Simulation summary

Compound	Method	Remark	Result
junction between Si0.78125Ge0.09375Sn0.125 and Si0.625Ge0.25Sn0.125 grown on Si0.25Ge0.75(001)	HSE06 + spin-orbit coupling	-	hole barrier from the first layer into the second -0.147 eV; calculated second layer's gap 0.818 eV
tetragonal InGaAs2(112) [zincblende (110)] with a cubic InP(110) overlayer, fit 2	HSE06	not checked against measurements	valence offset (film less substrate) -0.45 eV; conduction offset (film less substrate) 0.35 eV
monoclinic K2PaF7(001) on a monoclinic YTaO4(11-1) substrate	r2SCAN+rVV10	-	work of separation 1.05 J/m²; shortest distance across 2.00 Å; interface dipole -0.14 eV
orthorhombic LiC(011) on a cubic RuGe(100) substrate	r2SCAN+rVV10	-	work of separation 1.85 J/m²; shortest distance across 1.96 Å; interface dipole -1.89 eV
tetragonal NbGa3(101) on a rhombohedral SrSn2As2(0001) substrate	r2SCAN+rVV10	-	work of separation 1.44 J/m²; shortest distance across 2.70 Å; contact potential 0.74 eV
cubic Ag3PO4(100) with a cubic ZrRh3(100) overlayer	r2SCAN+rVV10 with HSE06 band edges	this method failed a lab check: a barrier's change between two metals on one substrate	electron barrier 0.19 eV; hole barrier 1.58 eV
orthorhombic P2O5(100) with a cubic Co2FeAl(110) overlayer	r2SCAN+rVV10 with HSE06 band edges	this method failed a lab check: a barrier's change between two metals on one substrate	electron barrier 0.85 eV; hole barrier 6.76 eV
cubic Cs(110) on a hexagonal MnTe(10-10) substrate	r2SCAN+rVV10	this method failed a lab check: work of separation	work of separation 0.66 J/m²
amorphous SiO2/largely crystalline HfO2 with an oxide layer of 75% Ba and 25% Lu	r2SCAN	a learned potential made the glass	threshold shift -1.091 V; added thickness 2.914 Å; energy per cation from its crystalline oxide -1.173 eV
P-3m1 Cs2PtC2(11-20) on P42/mnm MgF2(101)	r2SCAN+rVV10 with HSE06 band edges	-	valence offset (film less substrate) 6.48 eV; conduction offset (film less substrate) -1.64 eV
Ir(111)–Sr-terminated SrHfO3(101) (orthorhombic perovskite type) interface	r2SCAN+rVV10 with HSE06 band edges	-	electron barrier 3.34 eV
MoTeSe/GaS bilayer	r2SCAN+rVV10 with HSE06 band edges	this method failed a lab check: barrier for holes	hole barrier from the lower sheet into the upper -1.062 eV
crystalline Ti3Zr on amorphous Al2O3	r2SCAN	a learned potential made the glass; this method failed its lab check	effective work function 3.547 eV
junction between InxGa1−xAs (x = 0.125) and Ge grown on Ge(110)	HSE06 + spin-orbit coupling	-	hole barrier from the first layer into the second -0.498 eV; calculated first layer's gap 1.110 eV; calculated second layer's gap 0.716 eV
Mo(110) on ScPO4(100) (zircon structure)	r2SCAN+rVV10 with HSE06 band edges	-	electron barrier 1.92 eV
Al/F-terminated diamond(110) interface	r2SCAN	-	interface energy -3.66 J/m²
monoclinic V2O5(001) with a tetragonal TaAs(101) overlayer	r2SCAN+rVV10 with HSE06 band edges	this method failed a lab check: a barrier's change between two metals on one substrate	electron barrier 0.29 eV; hole barrier 2.54 eV
junction between BaTiO3 and PbTiO3 grown on SrTiO3(001)	a dielectric-dependent hybrid + spin-orbit coupling	-	hole barrier from the first layer into the second -0.886 eV; calculated first layer's gap 3.203 eV; calculated second layer's gap 2.410 eV
RhSi on Si(111), with segregated C	r2SCAN	-	interface energy 1.22 J/m²
Nb4N5/Si(110) interface	r2SCAN	-	interface energy 0.87 J/m²
MoP on c-BN(001)	r2SCAN with HSE06 band edges	this method failed its lab check	electron barrier 2.90 eV; hole barrier 2.88 eV
rhombohedral Bi(01-12) on a cubic MgO(100) substrate	r2SCAN+rVV10	this method failed a lab check: work of separation	work of separation 0.41 J/m²
Pt(111)–Pd-terminated PdCoO2(0001) (delafossite type) interface	r2SCAN+rVV10	-	work of separation 4.41 J/m²; work of adhesion (at most twice the metal's surface energy) 4.20 J/m²; contact angle 0 degrees; spacing 2.32 Å
a-Al0.8Si0.2O0.64N0.64/InGaAs2 stack	r2SCAN with hybrid band edges	a learned potential made the glass; this method failed its lab check	electron barrier 2.698 eV; hole barrier 1.896 eV
largely disordered AlZn on amorphous Al2O3 with 4.5 O/nm² between them	r2SCAN with HSE06 band edges	a learned potential made the glass; doubtful	hole barrier 4.654 eV
Li/AlGaN2(10-10) interface	r2SCAN with HSE06 band edges	this method failed its lab check	electron barrier 1.89 eV; hole barrier 2.29 eV
TaN(11-20) (P-6m2) on an orthorhombic BaAg2(011) substrate	r2SCAN+rVV10	-	work of separation 1.70 J/m²; shortest distance across 2.78 Å; contact potential 2.29 eV
F-43m ZrCoBi(110) on F-43m ScNiBi(110)	r2SCAN+rVV10	-	work of separation 3.29 J/m²; shortest distance across 2.66 Å; interface dipole -0.14 eV
HfIr3/ZnO(0001) interface	r2SCAN with HSE06 band edges	this method failed its lab check	electron barrier -0.33 eV; hole barrier 2.83 eV
cubic SrTiO3(110) on a tetragonal ScVO4(101) substrate	r2SCAN+rVV10	-	work of separation 1.20 J/m²; shortest distance across 2.04 Å; interface dipole 0.35 eV
junction between ZnS1−xSex (x = 0.875) and ZnSe grown on GaAs(001)	HSE06 + spin-orbit coupling	-	electron barrier from the first layer into the second -0.007 eV; hole barrier from the first layer into the second -0.036 eV; calculated first layer's gap 2.362 eV; calculated second layer's gap 2.318 eV
Rh on Si(111)	r2SCAN	-	interface energy -5.01 J/m²